When N-doped Σ13 (431)[-111] symmetric tilt grain boundary in fcc Cu (replacing Cu at the grain-boundary plane, solute density 1/0.98 nm⁻²) is calculated with DFT-r2SCAN (remark: this method missed its lab check; the solute relaxes over 1 Å off that site), the segregation energy from interstitial solution in bulk copper (negative when the solute is bound) is -0.72 eV.

When H at the coincidence interface of Cu(111) with two sheets of graphene (solute coverage of one atom per 0.66 nm², surface unit cells matched 12:13, relative rotation 16.1°, -1.5% and -1.5% strain on graphene) is calculated with RPBE+D4 (remark: not checked against measurements; an idealized interface, with no sites tried inside the graphene), the segregation energy at the most stable site, relative to an interstitial site in bulk Cu (negative = favorable segregation) is -0.59 eV.

When nitrogen at the coincidence-lattice interface between the (111) face of Cu and the (0001) face of Ru (interfacial solute density of one atom per 0.72 nm², 13:12 surface cells in coincidence at 16.1°, ruthenium layer strained by -2.7% and -2.7%) is calculated with DFT-r2SCAN (remark: not checked against measurements; an idealized interface, with no sites tried inside the Ru), the segregation energy at the most stable site, relative to an interstitial site in bulk Cu (negative = favorable segregation) is -1.72 eV.

We ran DFT-r2SCAN on N at the coincidence interface of Cu(111) with N-terminated WC-type TaN(0001) (solute replacing Cu, d = 1.9 Å from the interface plane, solute density 1/0.66 nm⁻², coincidence cell 4:3, twist 30°, ε(TaN) = -0.6%, -0.6%) (remark: not checked against measurements; an idealized interface, with no sites tried inside the TaN; the solute relaxes over 1 Å off that site) and found that its segregation energy from interstitial solution in bulk copper (negative when the solute is bound) is 0.09 eV.